compound & space group & system & theory & remark & calculated energy gap [eV] & lab value \\
\hline
AsFBr2 & Cm & - & r²SCAN+D3(BJ) & - & 3.63 & - \\
C2F6Se & P21/m, #11 & under 3 GPa & HSE06+D3 & - & 4.40 & - \\
Al5BNP3As2 & Pm, #6 & +2% biaxial strain parallel to (100), zero out-of-plane strain & PBEsol & - & 0.00 & - \\
TaNbO5 & Pm & at 10 GPa & HSE06@PBE & - & 4.48 & - \\
CdPdMnTi & Pmmm, #47 & +1.5% biaxial strain parallel to (010), zero out-of-plane strain & MS0 & doubtful & 0.00 & - \\
ordered Ga0.4Al0.6As & Cm, #8 & - & PBEsol & - & 1.26 & - \\
VMnSe3 & P21/m, #11 & (001) in-plane biaxial strain of +1.5% & HSE06 & - & 0.00 & - \\
Ba4Pt2AuZn & P-6m2 & +0.8% biaxial strain in the (11-20) plane & HSE06 & - & 0.00 & - \\
GaTlLi2Se4 & I-42m, #121 & shear strain of +4.5% between the [001] and [110] directions & optB86b-vdW & - & 0.65 & - \\
cinnabar (mercury sulfide) & P3221, #154 & under 1 GPa & DD-r²SCANH & - & 2.39 & HgS (hexagonal, P3121) at ambient pressure: band gap = 2.0 eV (300 K) \\
ordered GeSe0.5Te0.5 & Cm, #8 & - & HSE06 & - & 0.81 & - \\
ZrSn2Se5Te & P3m1, #156 & using the Sn2TiSe5Te cell parameters & r2SCAN & - & 0.00 & - \\
Hf4SnC3 & P63/mmc & - & HSE06 & - & 0.00 & - \\
SrYFe2O5 & P4/mmm & - & HSE12s & - & 0.00 & - \\
anti-NiAs-type niobium nitride & - & uniaxial strain ε = +3% along [11-20] & LAK & - & 0.00 & unstrained NbN (phase not stated): band gap = 0 eV (a metal, no gap) \\
YBa2SrTe4 & P2/m, #10 & using the SrCa2YTe4 cell parameters & HSE06 & - & 0.00 & - \\
In5Ga2As2Sb5 & R3m, #160 & under 1 GPa & HSE06 & - & 0.00 & - \\
CoAg2PdIn2 & P3m1 & - & PBEsol & - & 0.00 & - \\
β-MoGe2 & I4/mmm & -0.8% uniaxial strain along [110] & LDA (VWN) & - & 0.00 & unstrained MoGe2 (phase not stated): band gap = 0 eV (metallic, no gap) \\
Al4In3As4Sb3 & R3m, #160 & - & r2SCAN & doubtful: the gap is so narrow that the bands may be crossed or inverted & 0.03 & - \\
TiZrMg4O8 & P-1, #2 & - & HSE06 & - & 4.69 & - \\
YCsCl2Br2 & R3m, #160 & - & GW (G0W0 from PBE) & - & 6.41 & - \\
Ge7C & Pm, #6 & - & HSE06 & - & 0.00 & - \\
CsCl-type VMn & - & - & GW (G0W0 from PBE) & - & 0.00 & - \\
Ti2ZrBa3O9 & Amm2, #38 & (001) in-plane biaxial strain of +0.5% & AK13 & - & 2.52 & - \\
La4SnPbO10 & P2/m & +4.5% uniaxial strain along [010], other dimensions held & r2SCAN & - & 1.36 & - \\
Hf2ScN & P63/mmc & - & r2SCAN & - & 0.00 & - \\
B2CO & I-42d, #122 & - & HSE06 & - & 4.26 & - \\
SnPb3MgTe5 & R3m, #160 & R3m ordering, 7% unlike pairs & PBEsol & - & 0.34 & - \\
TaLaSbO6 & P312, #149 & - & LAK & - & 0.00 & - \\
Ga3In5Se7S & P3m1, #156 & (0001) in-plane biaxial strain of +2.4% & HSE12s & - & 0.96 & - \\
Be4RbP3 & R-3m, #166 & - & HSE06 & - & 1.37 & - \\